Computed values

clean RuAl(110) surface, surface Ru atom (bonded to H, 6 Al and 4 Ru, and to 2 B of the adsorbate; 0.2 Å above the adsorbate-free surface's top heavy atom) beside reacted B2H6 (split into B2H4 (on Ru) and 2 × H (on Ru)), adsorption density 1.00 nm⁻²; r²SCAN on r²SCAN+rVV10 geometries (remark: other products may be lower); ground-state Bader charge of Ru -1.33 e; Bader charge of Ru with the core hole (hole charge included) -1.30 e
bare Ru(0001), surface Ru atom (bonded to 9 Ru, and to Cl of the adsorbate; level with the adsorbate-free surface's top heavy atom; one of 3 alike) beside reacted AlMe2Cl (split into CH3Al (on Ru), CH3 (on Ru) and Cl (on Ru)), coverage 0.99 per nm²; r²SCAN on r²SCAN+rVV10 geometries (remark: other products may be lower); ground-state Bader charge of Ru 0.07 e; Bader charge of Ru with the core hole (hole charge included) -0.20 e
MoP (space group P-6m2), vacancy-assisted ruthenium migration, P-site substitutional–vacancy pair, vacancy also on the P site; DFT (r2SCAN); Bader charge of Ru in the lowest-energy configuration -0.26 e; local magnetic moment on Ru in the most stable configuration 0.0 μ_B; ΔV_rel (ground state) -3.0 Å³; nearest ruthenium-phosphorus separation in the lowest-energy state 2.33 Å; nearest ruthenium-molybdenum separation in the lowest-energy state 2.45 Å
amorphous SiOCN with 11% H and one added Ru atom, defect charge +3, energetically preferred site of each cell, arithmetic mean over cells; DFT (r2SCAN) (remark: the glass is a bond-switching model); Bader charge on the Ru atom 0.95 e; N↑ − N↓ 1 μ_B